| Compound | Space group | System | Method | Remark | Result |
|---|---|---|---|---|---|
| amorphous Ga2O3 | - | Ga atom (neighbours O at 1.90, 2.01, 2.01, 2.05 and 2.18 Å; H at 1.73 Å; nearest metal Ga at 2.96 Å; 1.73 Å from the defect) at an O vacancy with one H 3.4 Å away (charge 0; as H on metal; the missing O was bonded to 3 Ga; the metals nearest to the vacant site are Ga at 2.2 Å, Ga at 2.4 Å, Ga at 2.6 Å, Ga at 3.1 Å and Ga at 3.3 Å) | LAK on r2SCAN geometries | a learned potential made the glass; this form is never the stable one in HSE06 | net s spin on the atom (in its PAW sphere) 0.002 electrons; net p spin on the atom (in its PAW sphere) 0.002 electrons; net d spin on the atom (in its PAW sphere) 0.002 electrons |
| gaseous ZnCl(dmp) | - | name: chloro(3-dimethylaminopropyl)zinc | binary-encounter-Bethe (BEB) theory on G0W0 levels//ωB97X-D3(BJ) | not checked against measurements | total electron-impact ionization cross section at 70 eV 22.4 Å²; total electron-impact ionization cross section at 100 eV 22.1 Å²; total electron-impact ionization cross section at 200 eV 18.1 Å²; total electron-impact ionization cross section at 500 eV 11.1 Å²; total electron-impact ionization cross section at 1000 eV 6.88 Å² |
| α-Al2O3 | R-3c, rhombohedral | Cl–Si complex (Cl_O–Si_Al), lowest-energy structure taken separately for each charge | r2SCAN | the pair may not be bound; not checked against measurements | lowest principal value of the elastic dipole (positive if it expands the crystal) (charge +2, Fermi level at the valence band top) 8.0 eV; middle principal value of the elastic dipole (positive if it expands the crystal) (charge +2, Fermi level at the valence band top) 10.8 eV; highest principal value of the elastic dipole (positive if it expands the crystal) (charge +2, Fermi level at the valence band top) 31.1 eV |
| SiMe3Cl adsorbed on GaN(0001), with H on three in four of the top Ga atoms | - | coverage 0.95 per nm², reacted: split into SiC3H9 (on H) and Cl (on Ga), 1 Si-Cl bond opened | ωB97M-V//r2SCAN+rVV10 | not checked against measurements; the slab has an unscreened polarization field; other products may be lower | reactive adsorption energy from the gas (negative if exothermic) -1.34 eV |
| 2H-WSe2 (P63/mmc) containing 2.0×10²¹ cm⁻³ substitutional Ti_W defects (12.5% of W sites) | - | bulk layered compound, periodic impurities in the neutral charge state, lattice vectors from r2SCAN+rVV10 before doping, SOC off | HSE06 on r2SCAN+rVV10 geometries | not checked against measurements | theoretical band gap of the undoped host 1.496 eV; theoretical gap between the doped cell's filled and empty bands (at the sampled k-points) 0.338 eV |
| dimer-reconstructed (100) face of Si0.5Ge0.5 with OH bound to each dimer's silicon atom and H to its germanium partner, alternating sides along the row | - | etch step (*GeH)(*Si)2Si(OH) + H2O(g) + H2O(g) → (*Si)2Si(OH)2 + *GeH2 + H2O(g) (H2O breaking the Si-Ge dimer bond, with a second H2O as the proton's relay), 1.22 nm² surface cell, reaction at Si breaking its 2.47 Å bond, initial-state bond distances 1.66 Å (O), 2.35 Å (Si), 2.36 Å (Si) and 2.47 Å (Ge) | r2SCAN+rVV10 | one random arrangement of the alloy | length of the new Si-O bond in the product 1.65 Å; length of the new Ge-H bond in the product 1.53 Å |
| rock salt AlN with As on 4.17% of the anion sites | - | Al48N46As2 supercell, cell shape and volume relaxed to zero stress | LDA | not checked against measurements | lattice constant a 4.076 Å |
| adsorbate-free Ir(111) surface | - | ordered monolayer of the carboxylic acid C7HF5O2 (R-COOH → RCOO* + ½ H2, R = pentafluorophenyl), 3.14 molecules/nm², 2 per cell | optB88-vdW on rev-vdW-DF2 geometries | not checked against measurements; a thicker slab probably binds a little more strongly | reaction energy per molecule (from the uncoated surface and the gas, negative if favourable) -1.39 eV |